{"formula": "a-SiO2 with a surface fluorine concentration of 4.1 at./nm²", "case": "etch step (*O)3SiF + HF(g) + H2O(g) → (*O)2SiF2 + *OH + H2O(g) (HF breaking the Si-O back bond, with H2O as the proton's relay), at the Si that starts bonded to F at 1.56, O at 1.61, O at 1.62 and O at 1.64 Å, whose 1.64 Å bond breaks, 1.45 nm² cell", "xc": "HSE06-D3(BJ)//r2SCAN+rVV10", "remark": "one edge is a state of the slab's back; one patch of a glass that a learned potential made; one site of one small amorphous model; the surface is metastable, as it has a lower form", "theoretical gap of the thin slab with its surface states (before the step) [eV]": 7.63, "highest occupied level of the slab (before the step, relative to vacuum) [eV]": -9.82, "lowest unoccupied level of the slab (before the step, relative to vacuum) [eV]": -2.19, "theoretical gap of the thin slab with its surface states (at the transition state) [eV]": 7.09, "theoretical gap of the thin slab with its surface states (after the step, with any gaseous product gone) [eV]": 7.66, "highest occupied level of the slab (after the step, with any gaseous product gone, relative to vacuum) [eV]": -9.87}